Computed values

| formula | case | functional | remark | result |
|---|---|---|---|---|
| HfSSe(S-Hf-Se)/ZrS2 on sliding AbC AbC → AbC BcA, HfSSe on top and its atoms listed from the bottom | stacking sequence read from the bottom up, capital letters denote anions, lattice-matched by strain | HSE06-D3(BJ) on r2SCAN+rVV10 geometries | not checked against measurements | change in the electrostatic potential step (vacuum above minus below) -15.2 mV; switchable 2D polarization (half the magnitude of the change in the vertical dipole per area) 0.067 pC/m |
| parallel bilayer of GaSe-type AlS on HfS2 sliding from AbC AbbA to AbC BccB stacking | stacking sequence read from the bottom up, capital letters denote anions, lattice-matched by strain | HSE06-D3(BJ) on r2SCAN+rVV10 geometries | not checked against measurements | change in the electrostatic potential step (vacuum above minus below) -34.2 mV; switchable 2D polarization (half the magnitude of the change in the vertical dipole per area) 0.152 pC/m |
| parallel bilayer of CdI2-type ZnBr2 on ZrSe2 sliding from AbC AbC to AbC BcA stacking | stacking sequence read from the bottom up, capital letters denote anions, lattice-matched by strain | HSE06-D3(BJ) on r2SCAN+rVV10 geometries | not checked against measurements | change in the electrostatic potential step (vacuum above minus below) -39.2 mV; switchable 2D polarization (half the magnitude of the change in the vertical dipole per area) 0.173 pC/m |
| an antiparallel bilayer of Bi2SeTe2 sliding from AbCaB CbAcB to AbCaB AcBaC stacking | sites lettered from the bottom, anions in capitals | HSE06-D3(BJ) on r2SCAN+rVV10 geometries | not checked against measurements | change in the electrostatic potential step (vacuum above minus below) -73.0 mV; switchable 2D polarization (half the magnitude of the change in the vertical dipole per area) 0.323 pC/m |
| bilayer of H-WSTe (S-W-Te from the bottom) sliding from AbA BcB to AbA CaC stacking | stacking listed bottom to top, anions in uppercase | r2SCAN+rVV10 | not checked against measurements; rough, as the gap is nearly or fully closed | change in the electrostatic potential step (vacuum above minus below) 51.3 mV; switchable 2D polarization (half the magnitude of the change in the vertical dipole per area) 0.227 pC/m; interlayer binding energy (in AbA BcB stacking) 22.96 meV/Å²; sliding barrier (out of AbA BcB stacking) 22.51 meV per unit cell; sliding barrier per area (out of AbA BcB stacking) 2.316 meV/Å²; sliding barrier (out of AbA CaC stacking) 8.80 meV per unit cell |
| bilayer of GaSe-type Ga2SSe (S-Ga-Ga-Se from the bottom) on HfS2 sliding from AbC AccA to AbC BaaB stacking | stacking sequence read from the bottom up, capital letters denote anions, lattice-matched by strain | HSE06-D3(BJ) on r2SCAN+rVV10 geometries | not checked against measurements | change in the electrostatic potential step (vacuum above minus below) -24.1 mV; switchable 2D polarization (half the magnitude of the change in the vertical dipole per area) 0.107 pC/m |
| HfSSe(S-Hf-Se)/HfS2 on sliding AbC AbC → AbC BcA, HfSSe on top and its atoms listed from the bottom | stacking sequence read from the bottom up, capital letters denote anions, lattice-matched by strain | HSE06-D3(BJ) on r2SCAN+rVV10 geometries | not checked against measurements | change in the electrostatic potential step (vacuum above minus below) -4.1 mV; switchable 2D polarization (half the magnitude of the change in the vertical dipole per area) 0.018 pC/m |
| bilayer GaS (parallel, AbbA BccB → AbbA CaaC sliding) | out-of-plane pressure of 2 GPa, stacking labeled bottom to top, anions in uppercase | HSE06-D3(BJ) on r2SCAN+rVV10 geometries | not checked against measurements | change in the electrostatic potential step (vacuum above minus below) 30.5 mV; switchable 2D polarization (half the magnitude of the change in the vertical dipole per area) 0.135 pC/m |